DFT results

an isolated Mo adatom on Cu(111) with 25% Ge in the top layer was studied in r2SCAN+rVV10 (remark: this method missed its lab check on metal adatoms; the added element's arrangement is assumed), where its atomic adsorption energy with respect to the isolated atom (negative means binding) equals -2.265 eV.
a single Mo adatom on a single pseudomorphic layer of Au on Ru(0001) was studied in r2SCAN+rVV10 (remark: this method missed its lab check on metal adatoms; the added element's arrangement is assumed), where its atomic adsorption energy with respect to the isolated atom (negative means binding) equals -2.236 eV.